DFT (PBEsol) run on FeNbGe2 (Pmmn), magnetic ordering: 90° spiral finished: maximum local spin moment = 2.139 μ_B
MACE-MPA-0+D3(BJ) (machine-learned potential) run on Kr (P63/mmc) finished: ΔE vs. FCC = 1.17 meV per atom
r²SCAN+rVV10 run on CrSn2TaO8 (Immm) finished: effective mass of electrons = 0.82 m_e
MACE-MPA-0 (machine-learned potential) run on α-niobium dioxide, biaxial ε∥ = -0.5%, (001) plane finished: E_strain = 0.555 meV per atom, direction-averaged in-plane stress σip (positive for tension) = -1.440 GPa